Simulation summary

(010)-oriented AlNiCoAs surface (Pmc21), 17.1 Å thick film by LDA => density of states within about 0.2 eV of the Fermi level 0.425 states/eV per atom
AgCu2Sn (Cmcm), (001) surface, 4.4 Å film by r2SCAN => density of states within about 0.2 eV of the Fermi level 0.495 states/eV per atom
TaNb4N5 (I4/m), (001) surface, 4.3 Å film by PBEsol (remark: doubtful) => density of states within about 0.2 eV of the Fermi level 0.571 states/eV per atom
(100)-oriented NiPtSi2 surface (Pmn21), 5.2 Å thick film by LDA => density of states within about 0.2 eV of the Fermi level 0.433 states/eV per atom